{"formula": "a Σ3(111) grain boundary in Cu with C in hole 3, in a 2-fold cell", "xc": "r²SCAN", "GB segregation energy E_seg per defect [eV]": 0.16, "grain boundary formation energy [J/m²]": 0.27, "grain-boundary free volume [Å]": 0.541, "RA [fΩ m²]": 0.616}
{"formula": "substitutional Al on Si site 1 (2 Ge and 2 Si neighbors) in layer 3 of the a-Ti₀.₅₀(Si,Ge)0.50/Si₀.₅Ge₀.₅ interface (sample 2)", "xc": "HSE06+SOC", "bulk-to-site segregation energy [eV]": -0.71, "change in electron barrier height (ΔΦB,n) [eV]": 0.332}
{"formula": "Σ19(331) GB in Cu", "xc": "r2SCAN (VASP, on a learned potential's structure, cutoff ev: 450, mesh ang: 45)", "grain boundary formation energy [J/m²]": 0.915}
{"formula": "(10-12) GB in Ru with O inserted in interstice 2", "xc": "r2SCAN (our DFT code, on a learned potential's structure, mesh ang: 32)", "GB segregation energy E_seg per defect [eV]": -1.85, "grain boundary formation energy [J/m²]": -0.71}
{"formula": "As for Si in plane 2 (site 1, with 4 Si as neighbours) at a contact of amorphous Co0.50Si0.50 on Si, sample 4", "xc": "HSE06+SOC", "bulk-to-site segregation energy [eV]": -0.74, "change in electron barrier height (ΔΦB,n) [eV]": -0.210}
{"formula": "O/Ni/Co/Ni(111) at +2% strain", "xc": "r2SCAN (VASP, free layers: 3, k points: 12, layers: 6)", "adsorption energy E_ads of O at 1/4 monolayer [eV]": -2.41, "adsorbate-induced work function change at 1/4 ML [eV]": 0.88}
{"formula": "Sn substituting for Ge in plane 3 of the Si₀.₅Ge₀.₅/amorphous Ni₀.₅₀(Si,Ge)0.50 interface (site 4, coordinated by 4 Si, sample 2)", "xc": "r2SCAN (VASP, unrelaxed, spin orbit: False)", "bulk-to-site segregation energy [eV]": -0.17, "change in electron barrier height (ΔΦB,n) [eV]": 0.001}
{"formula": "Si-site S at the junction of amorphous Ti₀.₆₂Si₀.₃₈ with Si (sample no. 2, layer 1, site no. 1, local environment: 2 Ti, 5 Si)", "xc": "r²SCAN", "volume expansion caused by the dopant [Å3]": -8.53, "residual energy (dopant removed) [eV]": 0.00065, "absolute residual ΔV after dopant removal [Å3]": 0.23}
{"formula": "C for Si in plane 1 (site 2, with 3 Hf and 3 Si as neighbours) at a contact of amorphous Hf0.50Si0.50 on Si, sample 3", "xc": "HSE06+SOC", "bulk-to-site segregation energy [eV]": -0.91, "change in electron barrier height (ΔΦB,n) [eV]": 0.192}
{"formula": "a-Ti₀.₅₀Si₀.₅₀/Si interface model 14 with P_Si in plane 5 (site 4, 4 Si in the first shell)", "xc": "r2SCAN (our DFT code, on VASP's structure)", "bulk-to-site segregation energy [eV]": -0.08, "change in electron barrier height (ΔΦB,n) [eV]": -0.636}
{"formula": "Sn for Si in plane 1 (site 2, with 2 Ti and 2 Si as neighbours) at a contact of amorphous Ti0.50Si0.50 on Si, sample 10", "xc": "HSE06 (VASP, unrelaxed)", "bulk-to-site segregation energy [eV]": -0.97, "change in electron barrier height (ΔΦB,n) [eV]": 0.000}
{"formula": "Ir Σ13(320) GB with Cl substituted for Ir at the open site", "xc": "r2SCAN (our DFT code, on a learned potential's structure, mesh ang: 24)", "GB segregation energy E_seg per defect [eV]": -3.35}
{"formula": "Ru (11-23) grain boundary (structure 2) with vacancies at both the loose and tight sites", "xc": "r2SCAN (our DFT code, on a learned potential's structure, mesh ang: 45)", "GB segregation energy E_seg per defect [eV]": -1.62, "grain boundary formation energy [J/m²]": 3.564}
{"formula": "oxygen on Ru_ML/Re(0001) exposed to 300 L O₂ at 600 K", "xc": "kinetic Monte Carlo on r2SCAN (VASP)", "coverage of adsorbed oxygen [ML]": 0.73}
{"formula": "oxygen chemisorbed on a one-atom-thick rhodium overlayer on the (0001) face of osmium at +3 percent strain", "xc": "BEEF-vdW (VASP, free layers: 2, k points: 12, layers: 4)", "adsorption energy E_ads of O at 1/4 monolayer [eV]": -1.71, "adsorbate-induced work function change at 1/4 ML [eV]": 0.53}
{"formula": "substitutional Ga on Si site 1 (1 Ge and 3 Si neighbors) in layer 4 of the a-Ti₀.₅₀(Si,Ge)0.50/Si₀.₅Ge₀.₅ interface (sample 3)", "xc": "r²SCAN", "volume expansion caused by the dopant [Å3]": -2.65, "residual energy (dopant removed) [eV]": 0.0014, "absolute residual ΔV after dopant removal [Å3]": 0.28}